DFT results

amorphous multicomponent oxide with In, Ga and Zn cations in a mole ratio of 2:1:2, Zn atom (with a share of the trapped electrons; neighbours O at 1.89, 2.04 and 2.07 Å; nearest metal In at 2.56 Å; 2.62 Å from the defect) at interstitial H (charge -1; as a hydroxyl; nearest metals Zn at 2.6 Å, Zn at 2.7 Å, In at 2.7 Å, Ga at 3.0 Å and Zn at 3.2 Å) by LAK ΔSCF on r2SCAN geometries (remark: not checked against measurements; a learned potential made the glass; it may ionize in a larger cell; metals trap two of the electrons, and in HSE06 such forms are almost never as stable as charge +1; includes a lasting rearrangement of the glass; without the cell's charged background, about 0.2 eV higher per unit of positive charge) => core-level Zn 2p binding-energy shift (relative to its element's mean in the defect-free film) -0.04 eV
a-InZnO (In:Zn = 1:3), Zn atom (neighbours O at 1.97, 1.98 and 2.00 Å; H at 1.61 Å; nearest metal Zn at 2.82 Å; 1.61 Å from the defect) at an O vacancy holding one H (charge +1; as H on metal; the missing O was bonded to 1 In and 3 Zn; nearest metals Zn at 1.7 Å, Zn at 2.2 Å, In at 2.2 Å, Zn at 2.5 Å and Zn at 3.2 Å) by r2SCAN ΔSCF (remark: not checked against measurements; a learned potential made the glass; without the cell's charged background, about 0.2 eV higher per unit of positive charge) => core-level Zn 2p binding-energy shift (relative to its element's mean in the defect-free film) 0.60 eV
a-GaZnO (Ga:Zn = 2:1), Zn atom (with a share of the trapped electrons; neighbours O at 1.99, 2.03 and 2.10 Å; nearest metal Ga at 2.46 Å; 1.85 Å from the defect) at an O vacancy with one H 2.2 Å away (charge -1; as H on metal; the missing O was bonded to 2 Ga and 1 Zn; the metals nearest to the vacant site are Ga at 1.2 Å, Zn at 1.9 Å, Ga at 2.4 Å, Ga at 2.7 Å and Zn at 3.1 Å) by r2SCAN ΔSCF (remark: not checked against measurements; a learned potential made the glass; metals trap two of the electrons; without the cell's charged background, about 0.2 eV higher per unit of positive charge) => core-level Zn 2p binding-energy shift (relative to its element's mean in the defect-free film) 0.03 eV
amorphous multicomponent oxide with In, Ga and Zn cations in a mole ratio of 1:3:6, Zn atom (neighbours O at 1.89, 1.98, 2.01 and 2.48 Å; nearest metal Ga at 2.90 Å; 3.95 Å from the defect) at interstitial H (charge +1; as a hydroxyl; nearest metals Ga at 2.4 Å, Zn at 2.6 Å, Zn at 2.6 Å, Ga at 2.8 Å and Zn at 3.1 Å) by LAK ΔSCF on r2SCAN geometries (remark: not checked against measurements; a learned potential made the glass; without the cell's charged background, about 0.2 eV higher per unit of positive charge) => core-level Zn 2p binding-energy shift (relative to its element's mean in the defect-free film) 1.08 eV